Computed values

| Formula | Space group | Case | Functional | Remark | Result |
|---|---|---|---|---|---|
| TiAl | P4/mmm | freestanding 1.83 nm thick membrane with (110) surface orientation, made, 13 atomic layers thick, Al-terminated on both sides, indices refer to the four-atom unit cell | PBEsol on rescaled r²SCAN geometries | not checked against measurements | per-atom excess energy E_exc vs. bulk (0 K, extra atoms vs. Al metal) 0.153 eV/atom; 0 K surface excess energy per nominal area with a metallic Al reservoir for off-stoichiometric atoms 1.41 J/m^2 |
| ZrSi2 | Cmcm | freestanding nanowire (growth direction [100], diameter 0.93 nm), 15 atoms per unit cell, composition Zr5Si10 | DFT-r2SCAN | not checked against measurements; partly reconstructed from the ideal cut; magnetic here, unlike the bulk, perhaps spuriously | energy per atom relative to the bulk crystal at 0 K 0.815 eV/atom; effective surface energy γ_eff at 0 K (excess energy per nominal area) 1.82 J/m^2 |
| Cu2Al3 | P-3m1 | freestanding 1.23 nm thick membrane with (11-20) surface orientation, made, thickness of 6 atomic planes | RPBE on rescaled r²SCAN geometries | not checked against measurements | energy per atom relative to the bulk crystal at 0 K 0.125 eV/atom; effective surface energy γ_eff at 0 K (excess energy per nominal area) 0.82 J/m^2 |
| TaN | Fm-3m | freestanding 3.08 nm thick membrane with (100) surface orientation, made, thickness of 14 atomic planes | PBEsol on rescaled r²SCAN geometries | not checked against measurements; partly reconstructed from the ideal cut | energy per atom relative to the bulk crystal at 0 K 0.016 eV/atom; effective surface energy γ_eff at 0 K (excess energy per nominal area) 0.38 J/m^2 |
| Co | P6_3/mmc | freestanding 1.1 nm thick membrane with (11-20) surface orientation, made, thickness of 9 atomic planes | r²SCAN on rescaled PBEsol geometries | not checked against measurements | energy per atom relative to the bulk crystal at 0 K 0.290 eV/atom; effective surface energy γ_eff at 0 K (excess energy per nominal area) 2.44 J/m^2 |
| Ni | Fm-3m | freestanding 1.73 nm thick membrane with (100) surface orientation, made, thickness of 10 atomic planes | DFT-PBEsol | not checked against measurements | energy per atom relative to the bulk crystal at 0 K 0.196 eV/atom; effective surface energy γ_eff at 0 K (excess energy per nominal area) 2.62 J/m^2 |
| Pt2Si | I4/mmm | freestanding 1.65 nm thick membrane with (101) surface orientation, made, atomic layers: 15, termination: Pt on Si (both surfaces), as-cut outer layer spacing: 0.82 Å | DFT-r2SCAN | not checked against measurements | energy per atom relative to the bulk crystal at 0 K 0.165 eV/atom; effective surface energy γ_eff at 0 K (excess energy per nominal area) 1.41 J/m^2 |
| TaAs | I4_1md | freestanding nanowire (growth direction [110], diameter 1.62 nm), 58 atoms per unit cell, composition Ta29As29 | DFT-r2SCAN | not checked against measurements; partly reconstructed from the ideal cut; a lower structure may have been missed | energy per atom relative to the bulk crystal at 0 K 0.424 eV/atom; effective surface energy γ_eff at 0 K (excess energy per nominal area) 1.59 J/m^2 |